Simulation summary

Calculations on Sr2RuSnO6 (I4/m) (+3% uniaxial strain along [110]) with MACE-MPA-0 (machine-learned potential) yield a strain energy of 5.790 meV/atom and a uniaxial stress σ (positive in tension) of 4.561 GPa.